Simulation summary

crystal; space group; system; measured; functional; remark; calculated VBM–CBM gap [eV]
WV3C4; No. 187; -; -; HSE06 hybrid DFT; -; 0.00
InAsO2; R-3m; -; -; r2SCAN meta-GGA; -; 0.00
Be2CdZn2S5; No. 160; +3% (11-20) biaxial strain, out-of-plane dimension fixed; -; HSE06 hybrid DFT; -; 2.89
SnS2; Fd-3m; -; SnS2 (P-3m1): band gap = 2.1 eV (n-type); r2SCAN meta-GGA; -; 1.53
ZnSb2S; No. 160; -; -; vdW-DF3-opt2; -; 0.48
zinc-blende ZnS; -; -3% (111) biaxial strain, out-of-plane dimension fixed; unstrained ZnS (β, F-43m): band gap = 3.6 eV (0 K); r2SCAN meta-GGA; -; 2.92
rutile iron dioxide; -; -; -; HSE06 hybrid DFT; "not the ground state; doubtful"; 0.00
Co2NiGe2; No. 160; -; -; MS-PBEl; -; 0.00